Simulation summary

## fcc Al with Pb in place of Al at its Σ7 (321)[-111] symmetric tilt grain boundary, 1 Pb atom per 0.30 nm² of GB, loaded normal to the GB at 0 K, lateral dimensions fixed, 52-site bicrystal, minimum width 4.9 Å, GB spacing 14 Å, strain relative to the clean bicrystal length, tension positive
DFT-r2SCAN results
normal stress σ at a strain of 0%: -2.9 GPa
normal stress σ at a strain of 3%: 0.4 GPa
normal stress σ at a strain of 6%: 2.2 GPa